Computed values

## Hf$_{2}$Ni$_{4}$ZnAl (11$\bar{2}$0) surface (P$\bar{3}$m1, No. 164), t$_{film}$ = 10.1 Å
r²SCAN results
work function: 4.4 eV

## Ru$_{2}$Ir$_{3}$Zn (110) surface (P4/mmm, No. 123), t$_{film}$ = 3.8 Å
PBEsol+DMFT results
calculated band gap: 0.0 eV

## NiPd$_{7}$Cu$_{2}$Ag$_{2}$ (P1, No. 1)
PBEsol results
density of states within about 0.4 eV of the Fermi level: 1.268 states/eV per atom
spin polarisation near the Fermi level: -20.34 %
largest spin moment on one atom: 0.711 μB
energy of mixing from Pd4CuAg and Ni4CuAg in the C2/m structure: 4.647 meV/atom

## AlInB$_{8}$P$_{6}$Sb$_{4}$ (Pm, No. 6)
r2SCAN+rVV10 results
density: 4.591 g/cm³
mean distance to the nearest neighbour: 2.066 Å
lattice constant a: 6.166 Å
lattice constant b: 3.563 Å
lattice constant c: 14.97 Å
β of the conventional cell: 97.81 °